Computed values

Formula & Space group & Case & Functional & Result & experiment \\
\hline
CuAu-type silver indium disulfide & - & - & HSE06 hybrid DFT & computed direct band gap 1.33 eV; density ρ 4.81 g/cc; ΔE vs. competing phases 11 meV atom⁻¹ & AgInS2 (chalcopyrite, I-42d): band gap = 1.9 eV (298 K, low-temperature form), density = 4.97 g/cm³ \\
Ca1 Hf5 O11 & Cmcm & - & HSE06 hybrid DFT & computed direct band gap 5.91 eV; computed band gap with SOC 5.73 eV & - \\
CeAu2Al2 & P4/nmm & - & r2SCAN meta-GGA & computed electronic band gap 0.00 eV & - \\
Sc3GaO6 & R-3 & - & r2SCAN meta-GGA & lattice contribution to the thermal conductivity at room temperature, maximized over direction (Boltzmann equation, r2SCAN functional) 13.08 W m-1 K-1 & - \\
arsenopyrite-type OsAsS & - & - & full matrix elements in PBEsol, on HSE06's bands & hole mobility calculated with full matrix elements 38 cm2/V·s & - \\
Ge1 O8 Ti3 & C222 & - & HSE06 hybrid DFT & total (electronic + ionic) dielectric constant 25.7 & - \\
InTe & Fm-3m & - & DFT (PBEsol) & elastic shear modulus 17 GPa; Young's modulus of elasticity 45 GPa & - \\
(11$\bar{1}$) Ag1 Cu1 In2 Se2 Te2 surface & C2 & - & r²SCAN+rVV10 & E$_{surf}$ 0.45 J/m^2 & - \\
LiCd2InSe4 & Cm & temperature: 300, carriers: holes, doping: 19 & r2SCAN meta-GGA & AMSET hole mobility along the second-best axis at room temperature 11 cm2/V·s; polar optical phonon (POP) fraction of intrinsic hole scattering at room temperature 96 %; hole POP scattering rate at room temperature (undoped crystal) 127.5 per ps; hole mobility at p = 10¹⁹ cm⁻³ and 300 K (AMSET) 22 cm2/V·s; electrical conductivity σ computed with AMSET for 10¹⁹ cm⁻³ hole doping at room temperature 35 S/cm; doping-optimised p-type AMSET power factor along the most favourable axis at room temperature 18.9 μW/(cm K²) & - \\
Ba3Zn2P4 & C2/m & - & Boltzmann equation in r²SCAN & off-diagonal fraction κ$_{OD}$/κ$_{L}$ at room temperature (BTE, r2SCAN) 5.41 %; mean relative phonon linewidth at room temperature (BTE, r2SCAN) 2.89 % & - \\
rock-salt LaO & Fm-3m & - & r²SCAN+rVV10, with independent particles & extinction coefficient k of the film at 193 nm 0.42; film n at 193 nm 2.34 & - \\
Cd1 Mg1 Se2 & P$\bar{4}$m2 & - & Boltzmann equation in r²SCAN & off-diagonal fraction κ$_{OD}$/κ$_{L}$ at room temperature (BTE, r2SCAN) 0.78 %; lattice thermal conductivity anisotropy ratio κ$_{max}$/κ$_{min}$ at room temperature (BTE, r2SCAN) 1.21; lattice contribution to the thermal conductivity along the least conducting axis at room temperature, calculated by solving the BTE with the r²SCAN functional 6.63 W m-1 K-1; mean relative phonon linewidth at room temperature (BTE, r2SCAN) 1.11 %; r2SCAN direction-averaged lattice thermal conductivity κ$_{L}$ at room temperature 7.6 W m-1 K-1 & - \\